First-principles data

formula  space group  system  theory  result
orthorhombic Fe2PtNi  Pmm2  (010)-plane biaxial strain: -1.5%, cell clamped out of plane  DFT (LDA)  D(E) averaged from about 0.2 eV below to about 0.2 eV above EF 0.941 states/eV per atom; avg. Fermi velocity vF 2.786 10⁵ m/s; spin polarization P close to the Fermi level -14.80 %; highest spin magnetic moment among all atomic sites 2.522 Bohr magnetons; strain energy 9.995 meV atom⁻¹; avg. in-plane stress (+ = tension) -9.534 GPa
tetragonal RuAl3Cu2  P4mm  external pressure of 1.5 GPa  DFT-PBE  unit cell dimension a 2.790 Å; c 10.87 Å; calculated density 6.071 g/cm³; avg. NN distance rNN 2.594 Å; average Ru-site bond length (12 nearest neighbors) 2.660 Å